Computed values

[RPBE] cobalt atom replacing rhodium at the Σ3 [11̄0](112) symmetric tilt grain boundary in RhAl of CsCl type, one solute atom per 0.87 nm² (remark: not checked against measurements): segregation energy at the most stable site, relative to a substitutional site in bulk RhAl (negative = favorable segregation) = -0.05 eV